{"compound": "aluminium nitride", "system": "Mg–O complex (Mg_Al–O_N), charge +1, spin 1/2, about Cs symmetry, nucleus: N with 3 Al at 1.91 Å and 1 Mg at 2.21 Å, with the most spin", "method": "HSE06", "principal component of A(¹⁴N) with the smallest absolute value [MHz]": -14.0, "principal component of A(¹⁴N) with the second-largest magnitude [MHz]": -14.0, "largest-magnitude principal value of the ¹⁴N hyperfine tensor [MHz]": 74.6, "core-polarization correction to the ¹⁴N Fermi-contact hyperfine coupling [MHz]": -29.4}